Computed values

Compound; Symmetry; Case; Theory; Remark; Result
4H-SiC; P63mc; Ga on Si's site, 4H polytype, charge 0, spin 1/2, on the hexagonal site of Si, about C1 symmetry, nucleus: Si with 4 C at 1.85 to 1.89 Å, 1.85 Å from the atom with the most spin; hybrid DFT (HSE06); -; "integrated spin magnetization in the atom's Voronoi volume 0.000 electrons; atomic s spin population ρ_s (PAW sphere) -0.002 electrons; spin-up minus spin-down p occupation in the atom's PAW sphere -0.003 electrons; d-projected spin magnetization within the atom's PAW sphere 0.005 electrons"
silicon-I; -; substitutional gold paired with carbon at an interstitial site, charge -2, spin 1/2, about Cs symmetry, nucleus: Si with 1 C at 1.81 Å and 3 Si at 2.34 to 2.42 Å, 1.81 Å from the atom with the most spin; r2SCAN on HSE06 geometries; another electronic state than HSE06's; integrated spin magnetization in the atom's Voronoi volume 0.001 electrons